Simulation summary

At the HISS level, Ge2Si [Fm-3m, cubic] shows a lowest Γ-point phonon frequency excluding acoustic modes (imaginary reported as negative) of 141.8 cm⁻¹.
At the DFT-PBEsol level, GaVO4 [F-43m, cubic] shows a lowest Γ-point phonon frequency excluding acoustic modes (imaginary reported as negative) of -49.10 cm⁻¹, an average electronic part of the relative permittivity of 2.735, a static refractive index n(0) averaged over directions of 1.654 and a Δn (ne − no) of 0.000.
At the DFT-r2SCAN level, AuCu I (-1.6% uniaxial strain along [001]) shows a lowest Γ-point phonon frequency excluding acoustic modes (imaginary reported as negative) of 141.2 cm⁻¹.
According to SevenNet-l3i5 (machine-learned potential), Li2SiO3 [Cc, monoclinic] has a lowest Γ-point phonon frequency excluding acoustic modes (imaginary reported as negative) of 180.1 cm⁻¹.
At the DFT-PBEsol level, CaCdSn3O8 [Cm, monoclinic] (on the lattice of SrCaSn3O8) shows a lowest Γ-point phonon frequency excluding acoustic modes (imaginary reported as negative) of 93.29 cm⁻¹, an average electronic part of the relative permittivity of 4.184 and a static refractive index n(0) averaged over directions of 2.046.
According to DFT-PBEsol, MgGa2GeO6 [R3] has a lowest Γ-point phonon frequency excluding acoustic modes (imaginary reported as negative) of 167.5 cm⁻¹, an average electronic part of the relative permittivity of 4.103, a static refractive index n(0) averaged over directions of 2.026 and a Δn (ne − no) of -0.028.
According to DFT-r2SCAN, Sr3Ga2O6 [I4/mmm, tetragonal] has a lowest Γ-point phonon frequency excluding acoustic modes (imaginary reported as negative) of 85.74 cm⁻¹, an average κL at 300 K of 5.619 W/m-K, a phonon thermal conductivity perpendicular to the c-axis at 300 K of 6.095 W/m-K, a c-axis phonon thermal conductivity κph at T = 300 K of 4.667 W/m-K and a κl,avg (300 K, no isotope scattering) of 5.631 W/m-K.
According to DFT-PBEsol, MgAl2SeS2Te [P1, triclinic] has a lowest Γ-point phonon frequency excluding acoustic modes (imaginary reported as negative) of 74.19 cm⁻¹, an average electronic part of the relative permittivity of 5.667 and a static refractive index n(0) averaged over directions of 2.381.
According to DFT-PBEsol, K2ZnZrS4 [P2/m, monoclinic] has a lowest Γ-point phonon frequency excluding acoustic modes (imaginary reported as negative) of -38.49 cm⁻¹.
At the DFT-PBEsol level, Ba4Zr3O10 [I4/mmm, tetragonal] shows a lowest Γ-point phonon frequency excluding acoustic modes (imaginary reported as negative) of 52.97 cm⁻¹, an average electronic part of the relative permittivity of 4.753, a static refractive index n(0) averaged over directions of 2.180 and a Δn (ne − no) of 0.011.
At the DFT-r2SCAN level, Ga2AlBSb4 [P3m1, trigonal] (-2% biaxial strain in the (0001) plane) shows a lowest Γ-point phonon frequency excluding acoustic modes (imaginary reported as negative) of 39.12 cm⁻¹.
According to Stillinger-Weber (force field), ordered Cd0.375Hg0.25Zn0.375S [P3m1, trigonal] (-2% biaxial strain in the (0001) plane) has a lowest Γ-point phonon frequency excluding acoustic modes (imaginary reported as negative) of 25.52 cm⁻¹.
At the DFT-r2SCAN level, enargite-type Cu3PS4 (+0.8% biaxial strain in the (001) plane) shows a lowest Γ-point phonon frequency excluding acoustic modes (imaginary reported as negative) of 67.74 cm⁻¹, an average electronic part of the relative permittivity of 8.643 and a static refractive index n(0) averaged over directions of 2.940.
According to PET-MAD-S 1.6 (machine-learned potential), ordered In0.5Al0.5Bi [R3m, rhombohedral] (on the lattice of InAlSb2) has a lowest Γ-point phonon frequency excluding acoustic modes (imaginary reported as negative) of 18.82 cm⁻¹.
At the DFT-r2SCAN level, Nb2Ru [P-3m1, trigonal] (at 2 GPa) shows a lowest Γ-point phonon frequency excluding acoustic modes (imaginary reported as negative) of 173.2 cm⁻¹.
According to DFT-PBEsol, RuAu3 [Cmmm, orthorhombic] (on the lattice of RuRh3) has a lowest Γ-point phonon frequency excluding acoustic modes (imaginary reported as negative) of 95.01 cm⁻¹, a λ of 0.271 and an electron MFP at 300 K of 10.31 nm.